According to r2SCAN on r2SCAN+rVV10 geometries, a freestanding (101)-oriented Hf0.5Zr0.5O2 thin film 8 cation layers thick, cut from the ferroelectric orthorhombic Pca2_1 phase (adsorbate-free, polar along c, Hf and Zr ordered in alternate layers) (remark: not checked against measurements) has an energy of the crystal that it was cut from relative to the bulk monoclinic (P21/c) phase of 54.6 meV per cation and a vacuum level at the polarization's positive face minus that at its negative face of -2.13 eV.

At the LDA on r2SCAN+rVV10 geometries level, a freestanding (111)-oriented HfO2 thin film 5 cation layers thick, cut from the ferroelectric orthorhombic Pca2_1 phase (polar axis: c, adsorbed HCl: 1 per face, cell area: 45 Å²) (remark: not checked against measurements) shows an energy of the crystal that it was cut from relative to the bulk monoclinic (P21/c) phase of 48.6 meV per cation.

According to r2SCAN+rVV10, a free-standing (111) slab of nonpolar orthorhombic (Pbcn) ZrO2 with 3 cation layers (orientation given in the axes of a 5.0 × 5.6 × 5.2 Å cell, both faces clean) (remark: not checked against measurements) has an energy of the crystal that it was cut from relative to the bulk monoclinic (P21/c) phase of 142.5 meV per cation.